Simulation summary

formula	symmetry	case	functional	remark	result	observed
trigonal Ga4TeSe3	P3m1	substitutional Bi impurity at the Te site, sublattice concentration 1/4	PBE+D3(BJ)	doubtful: the moment doesn't fit the electron count, so bands are partly filled on this k-mesh	net spin moment of the cell 0.556 μB; largest spin moment on one atom 0.101 μB	-
GeSiO4	P21/c	-	PBEsol	doubtful: it includes the strain energy of another functional's geometry	formation energy -2.16 eV/atom	-
B1 potassium hydride	-	-	HSE06	-	calculated band gap 4.53 eV	-
Sc5InN6	C2/m	(100) surface, 6.8 Å film	r²SCAN	-	surface energy 1.38 J/m2	-
monoclinic zirconium oxide(0 1 0) surface	-	10.5 Å slab	rigid-ion Morse (force field)	-	surface energy 3.88 J/m2	ZrO2 (monoclinic, P21/c): mean surface energy = 1.9 J/m² (surface enthalpy, derived from calorimetric data)
tetragonal Y2Ti2GeSi	P4mm	substitutional Sn impurity at the Ge site, sublattice concentration 1/4	LAK	-	density of states within about 0.4 eV of the Fermi level 0.895 states/eV per atom	-
monoclinic hafnium tin oxide HfSnO4(1 0 0) surface	P21/m	11.3 Å slab	LDA	-	ionization potential 7.24 eV	-
dhcp Co	P63/mmc	(0001) surface, 6.0 Å film	WC	doubtful: it includes the strain energy of another functional's geometry	surface energy 2.51 J/m2	Co (Fm-3m): mean surface energy = 2.282 J/m² (high temperature, near melting point)